Simulation summary

Crystal & System & Method & Remark & Mode-averaged phonon-defect scattering rate at ν = 0.5 THz [ns⁻¹] & Mode-averaged phonon-defect scattering rate at ν = 1 THz [ns⁻¹] & Mode-averaged phonon-defect scattering rate at ν = 1.5 THz [ns⁻¹] & Mode-averaged phonon-defect scattering rate at ν = 2 THz [ns⁻¹] \\
\hline
zinc-blende indium(III) arsenide & substitutional H on the As site, q = +2, H relaxed off-site to a vacancy–interstitial-like geometry, no electron–phonon scattering, defect density 1e20 cm⁻³ & PBEsol (partly with r2SCAN force constants) + T-matrix and Boltzmann transport & the same calculation in r2SCAN missed its lab check on dopants that give free carriers; the defect's scattering is probably a little low; the host's gap nearly or wholly closes in this functional & 1.3 & 68 & 81 & 74 \\